Calculated properties

* H_i defect in amorphous In-Zn oxide, cation ratio In:Zn = 1:1, S5 (162-atom structural model): HSE06 (relaxed in HSE06) + transition-state theory with r2SCAN prefactors (remark: a learned potential made the glass; the activation energy is too high, to judge by measurements) log10 D (cm²/s) at 100 °C, q = +1 -18.9, log10 D (cm²/s) at 200 °C, q = +1 -15.0, log10 D (cm²/s) at 300 °C, q = +1 -12.5, log10 D (cm²/s) at 400 °C, q = +1 -10.8
* hydrogen interstitial (H_i) in a-In-Ga-Zn-O with In:Ga:Zn = 2:1:1, S6 (171-atom structural model): HSE06 (relaxed in HSE06) + transition-state theory with r2SCAN prefactors (remark: a learned potential made the glass; the activation energy is too high, to judge by measurements) log10 D (cm²/s) at 100 °C, q = +1 -17.7, log10 D (cm²/s) at 200 °C, q = +1 -14.3, log10 D (cm²/s) at 300 °C, q = +1 -12.2, log10 D (cm²/s) at 400 °C, q = +1 -10.7
* H_i defect in amorphous Ga-Zn oxide, cation ratio Ga:Zn = 1:1, S3 (162-atom structural model): r2SCAN + transition-state theory (remark: a learned potential made the glass; the activation energy is too high, to judge by measurements) base-10 logarithm of the defect diffusivity in cm²/s at 100 °C, Fermi energy at the conduction band edge, with trapping at charge -1 -17.6, base-10 logarithm of the defect diffusivity in cm²/s at 200 °C, Fermi energy at the conduction band edge, with trapping at charge -1 -13.9, base-10 logarithm of the defect diffusivity in cm²/s at 300 °C, Fermi energy at the conduction band edge, with trapping at charge -1 -11.6, base-10 logarithm of the defect diffusivity in cm²/s at 400 °C, Fermi energy at the conduction band edge, with trapping at charge -1 -9.9
* H_i defect in amorphous Ga-Zn oxide, cation ratio Ga:Zn = 1:2, S2 (156-atom structural model): HISS + transition-state theory with r2SCAN prefactors (remark: a learned potential made the glass; the activation energy is too high, to judge by measurements) log10 D (cm²/s) at 100 °C, q = +1 -23.2, log10 D (cm²/s) at 200 °C, q = +1 -18.7, log10 D (cm²/s) at 300 °C, q = +1 -15.8, log10 D (cm²/s) at 400 °C, q = +1 -13.7
* hydrogen interstitial (H_i) in a-In-Ga-Zn-O with In:Ga:Zn = 2:1:3, S5 (162-atom structural model): HISS + transition-state theory with r2SCAN prefactors (remark: a learned potential made the glass; the activation energy is too high, to judge by measurements; the highest saddle's energy is only estimated) log10 D (cm²/s) at 100 °C, q = +1 -22.3, log10 D (cm²/s) at 200 °C, q = +1 -17.8, log10 D (cm²/s) at 300 °C, q = +1 -14.9, log10 D (cm²/s) at 400 °C, q = +1 -12.8
* oxygen vacancy in amorphous indium–gallium oxide (In:Ga atomic ratio 1:5), S1 (180-atom structural model): DD-PBE0 + transition-state theory with r2SCAN prefactors (remark: a learned potential made the glass; not checked against measurements) base-10 logarithm of the defect diffusivity in cm²/s at 100 °C, Fermi energy at the conduction band edge, with trapping at charge 0 -34.9, base-10 logarithm of the defect diffusivity in cm²/s at 200 °C, Fermi energy at the conduction band edge, with trapping at charge 0 -27.7, base-10 logarithm of the defect diffusivity in cm²/s at 300 °C, Fermi energy at the conduction band edge, with trapping at charge 0 -23.1, base-10 logarithm of the defect diffusivity in cm²/s at 400 °C, Fermi energy at the conduction band edge, with trapping at charge 0 -19.8
* H_i defect in amorphous Ga-Zn oxide, cation ratio Ga:Zn = 1:5, S4 (150-atom structural model): DD-PBE0 + transition-state theory with r2SCAN prefactors (remark: a learned potential made the glass; the activation energy is too high, to judge by measurements; the highest saddle's energy is only estimated) log10 D (cm²/s) at 100 °C, q = +1 -15.5, log10 D (cm²/s) at 200 °C, q = +1 -12.5, log10 D (cm²/s) at 300 °C, q = +1 -10.6, log10 D (cm²/s) at 400 °C, q = +1 -9.3
* O vacancy in amorphous In–Ga–Zn–O with a cation ratio In:Ga:Zn of 1:3:6, S6 (154-atom structural model): r2SCAN + transition-state theory (remark: a learned potential made the glass; not checked against measurements; corrected for the glass's own relaxation) base-10 logarithm of the defect diffusivity in cm²/s at 100 °C, Fermi energy at the conduction band edge, with trapping at charge 0 -21.6, base-10 logarithm of the defect diffusivity in cm²/s at 200 °C, Fermi energy at the conduction band edge, with trapping at charge 0 -17.7, base-10 logarithm of the defect diffusivity in cm²/s at 300 °C, Fermi energy at the conduction band edge, with trapping at charge 0 -15.1, base-10 logarithm of the defect diffusivity in cm²/s at 400 °C, Fermi energy at the conduction band edge, with trapping at charge 0 -13.3
* O-vacancy defect in low-density a-InGaZnO₄ (4.75 g cm⁻³), S5 (168-atom structural model): HSE06 (relaxed in HSE06) + transition-state theory with r2SCAN prefactors (remark: a learned potential made the glass; not checked against measurements; corrected for the glass's own relaxation) log10 D (cm²/s) at 100 °C, q = +2 -20.9, log10 D (cm²/s) at 200 °C, q = +2 -16.8, log10 D (cm²/s) at 300 °C, q = +2 -14.2, log10 D (cm²/s) at 400 °C, q = +2 -12.3
* an O vacancy in amorphous In-Zn oxide (In:Zn = 1:2), 156-atom sample no. 3: HISS + transition-state theory with r2SCAN prefactors (remark: a learned potential made the glass; not checked against measurements) base-10 logarithm of the defect diffusivity in cm²/s at 100 °C, Fermi energy at the conduction band edge, with trapping at charge 0 -23.6, base-10 logarithm of the defect diffusivity in cm²/s at 200 °C, Fermi energy at the conduction band edge, with trapping at charge 0 -18.6, base-10 logarithm of the defect diffusivity in cm²/s at 300 °C, Fermi energy at the conduction band edge, with trapping at charge 0 -15.4, base-10 logarithm of the defect diffusivity in cm²/s at 400 °C, Fermi energy at the conduction band edge, with trapping at charge 0 -13.1
* oxygen vacancy in amorphous gallium–zinc oxide (Ga:Zn atomic ratio 2:1), mean value over samples: HSE06 + transition-state theory with r2SCAN prefactors (remark: a learned potential made the glass; not checked against measurements) base-10 logarithm of the defect diffusivity in cm²/s at 100 °C, Fermi energy at the conduction band edge, with trapping at charge 0 -30.2, base-10 logarithm of the defect diffusivity in cm²/s at 200 °C, Fermi energy at the conduction band edge, with trapping at charge 0 -23.9, base-10 logarithm of the defect diffusivity in cm²/s at 300 °C, Fermi energy at the conduction band edge, with trapping at charge 0 -19.8, base-10 logarithm of the defect diffusivity in cm²/s at 400 °C, Fermi energy at the conduction band edge, with trapping at charge 0 -17.0
* interstitial H in amorphous In-Ga oxide (In:Ga = 1:1), 180-atom sample no. 5: HISS + transition-state theory with r2SCAN prefactors (remark: a learned potential made the glass; the activation energy is too high, to judge by measurements; the highest saddle's energy is only estimated) log10 D (cm²/s) at 100 °C, q = +1 -20.9, log10 D (cm²/s) at 200 °C, q = +1 -16.6, log10 D (cm²/s) at 300 °C, q = +1 -13.8, log10 D (cm²/s) at 400 °C, q = +1 -11.8